Simulation summary

| Compound | Symmetry | Method | Remark | Alloy formation enthalpy from the I-42m parent compounds Hg2SeTe and Zn2SeTe [meV per atom] |
|---|---|---|---|---|
| HgZn3Se2Te2 | Cm, #8 | r²SCANh | doubtful: it includes the strain energy of another functional's geometry | 9.106 |